First-principles data

At the DFT (r2SCAN) level, oxygen at the symmetric [-111] tilt boundary Σ13 (431) of bcc molybdenum (at interstitial sites, 3.95 atoms nm⁻² of solute) shows a shortest O-Mo distance of 2.07 Å, a Bader charge of the O solute of -1.21 e and an expansion normal to the boundary, relative to the clean one of 0.16 Å.